gaseous AlH(NEtMe2), name: (ethyldimethylamine)hydridoaluminium by ωB97X-D3(BJ) => energy of zero-point vibrations 4.301 eV
amorphous SiOCN with 11% H (modelled as Si40O40N18C10H14), one CH4 molecule, at one cell's bottleneck, in a ring of 9 Si, 6 N and 3 O atoms, centred 1.74 Å from the nearest atom of the undisturbed glass, closest contact H to H 1.84 Å, at the transition state by r2SCAN+rVV10 (remark: the glass is a bond-switching model) => ω$_{harm}$ of the guest (13th highest mode, fixed host) 290 cm^-1, ω$_{harm}$ of the guest (14th highest mode, fixed host) 150 cm^-1
La2PBr2 [P-3m1], r2SCAN structure by r2SCAN with spin–orbit coupling + Boltzmann transport with a constant mean free path (remark: the same calculation in r2SCAN missed its lab check; without dispersion, so weakly bound layers or chains may lie too far apart; so anisotropic that a polycrystal's value can lie far from the mean; numerically unsure, as it hardly conducts in one direction) => apparent carrier conc. n$_{Hall}$ at 295 K (from magnitude of avg. R$_H$) 1.02 ×10²² cm⁻³
ZnEt2 adsorbed on β-Si3N4(0001) with 6.0 NH2 and 6.0 NH per nm², not dissociated, surface concentration 0.67E14 cm-2 by RPA+rSE@PBEsol//r2SCAN+rVV10 (remark: not checked against measurements) => adsorption energy, defined as E(adsorbate/surface) − E(surface) − E(free adsorbate) -0.71 eV
Nb(CH$_3$O)$_5$ on Si-terminated NbSi$_2$(10-12) by r2SCAN+rVV10//rev-vdW-DF2 (remark: the same calculation in rev-vdW-DF2 missed its lab check on binding energies) => free energy of adsorption with harmonic vibrational contributions at 200 °C and 10 Pa -1.01 eV, free energy of adsorption with harmonic vibrational contributions at 300 °C and 10 Pa -0.63 eV, free energy of adsorption with harmonic vibrational contributions at 400 °C and 10 Pa -0.26 eV
isolated neutral Sr–Ag atom pair, lab energies for Sr on stationary Ag, classical scattering off the repulsive wall of the lowest electronic state found by scalar-relativistic r2SCAN (remark: not checked against measurements) => elastic stopping cross section at 181 eV 432 eV Å², elastic stopping cross section at 544 eV 830 eV Å², elastic stopping cross section at 1812 eV 1580 eV Å², elastic stopping cross section at 5437 eV 2490 eV Å²
B4 zinc oxide, P substitutional on O, charge 0, spin 1/2, about C1 symmetry, nucleus: P with 4 Zn at 2.26 to 2.29 Å, part of the defect and with the most spin by DD-PBE0 on HSE06 geometries (remark: the isotropic part lacks core polarization) => ³¹P isotropic hyperfine interaction a$_{iso}$ 15.6 MHz, ³¹P anisotropic hyperfine coupling constant b (A∥ = a + 2b) 215 MHz
aqueous conversion of [Fe(C2H8N2)(OH)(H2O)3]²⁺ (octahedral, sextet, ligand bound by 2 amine N) to [Fe(C2H8N2)(OH)(H2O)2]²⁺ (trigonal bipyramidal, sextet, ligand bound by 2 amine N), balanced by liquid water; ligand, in any protonation state: ethylenediamine by r2SCAN-D4/SMD//B3LYP-D4 with no outer waters (remark: not checked against measurements) => standard Gibbs free energy change at 25 °C 20.3 kJ/mol
HfCoAs [#62], relaxed using the r2SCAN functional, b the shortest axis and c the longest by r2SCAN + Boltzmann transport with a constant mean free path (remark: this method missed its lab check; its Fermi surface is small, so slight doping could change this greatly; the bands' parts of the mean Hall coefficient nearly cancel, so unequal scattering could change even its sign) => normal Hall coefficient at 295 K (low field along a, negative for n-type conduction) -247 ×10⁻¹⁰ m³/C, ordinary low-field Hall coefficient R$_H$ for B ∥ b at 295 K (negative for electrons) -2.88 ×10⁻¹⁰ m³/C, 295 K low-field ordinary Hall coefficient (B along c, electrons negative, holes positive) 182 ×10⁻¹⁰ m³/C, directional mean of the ordinary Hall coefficient for ω$_{cτ}$ ≪ 1 at 295 K (R$_H$ < 0 for electrons) -22.7 ×10⁻¹⁰ m³/C
TiSi2 [Fddd], In on Ti's site, with a the shortest axis and c the longest by RPBE (remark: not checked against measurements) => E$_f$ − E$_f$,min for In sites, Ti-rich limit bounded by zero native defect formation energy 3.10 eV, E$_f$ − E$_f$,min for In sites, Si-rich limit bounded by zero native defect formation energy 0.00 eV, E$_f$ − E$_f$,min for In sites at mid-range chemical potentials 0.58 eV
Al$_3$Lu [#221], vacancy on the Al sublattice by PBEsol + dilute-defect thermodynamics (remark: the same calculation in r2SCAN missed its lab check on diffusion in compounds) => effective formation energy at 300 °C in the stoichiometric crystal 1.37 eV, effective formation energy at 300 °C with 0.2 at.% excess Al 1.77 eV, effective formation energy at 300 °C with 0.2 at.% excess Lu 0.85 eV
surface reaction Hf(NH$_2$)Cl$_4$_ads → HfCl$_4$_ads + NH$_2$_ads at the Hf/N-terminated (100) surface of HfN by RPBE//rev-vdW-DF2 (remark: the program warned about an electronic state) => E$_{TS}$ − E$_{IS}$, with the adsorbed reactant as initial state 1.13 eV
the gas-phase reaction Si(CH3)3(N(C(CH3)(NCH3))(CH3)) → Si(CH3)3(N(C(CH3)(N))(CH3)) + CH3 by CCSD(T)//PBE0-D3(BJ) => enthalpy change for the reaction at 298 K 316.5 kJ/mol
ZnInGaO4 [R3m], B on Zn's site, ordered model, charge +1, no free-carrier scattering, 1e20 defects/cm³ by HSE06 (partly with r2SCAN force constants) + T-matrix and Boltzmann transport (remark: the same calculation in r2SCAN missed its lab check on dopants that give free carriers; the defect's scattering is probably a little low; the real, disordered material conducts heat much less well) => in-plane (⊥ c) lattice thermal conductivity at 300 K 20.8 W/m·K, κ$_{ph}$(300 K) along c 15.0 W/m·K
elementary step SiF* + H* → HF* + Si* on NiSi$_2$(111) with Si termination by harmonic transition-state theory on rev-vdW-DF2 (remark: this method missed its lab check on barriers) => lg(k$_f$/s⁻¹) at 200 °C, site-normalised, unit coverages -4.9, lg(k$_f$/s⁻¹) at 300 °C, site-normalised, unit coverages -1.8, lg(k$_f$/s⁻¹) at 400 °C, site-normalised, unit coverages 0.4, log10 of the reverse rate constant in s⁻¹ at 300 °C, per site at unit coverages 5.9
CH$_3$CH(CH$_2$)NC(CH$_3$)O adsorbed on the Co(0001) surface by optB88-vdW//rev-vdW-DF2 (remark: the same calculation in rev-vdW-DF2 missed its lab check) => formation energy relative to CH$_4$(g), NH$_3$(g), H$_2$O(g) and H$_2$(g) 3.68 eV